Calculated properties

* 4H-SiC, H-vacancy pair (H(i)–V(Si)), k configuration on the Si sublattice, M(q = -2) = 1 μ_B, M(q = -3) = 0 μ_B: DD-r2SCAN (2-/3-) level relative to the valence band maximum 2.79 eV, (2-/3-) level's depth below the conduction band minimum 0.71 eV